First-principles data

Formula & Symmetry & Theory & Magnetic anisotropy constant K [MJ/m³] & E$_{MAE}$ [meV per magnetic atom] \\
\hline
Mg$_5$MnSb$_4$ & P3m1, #156 & r²SCAN + spin-orbit coupling & 0.053 & 0.085 \\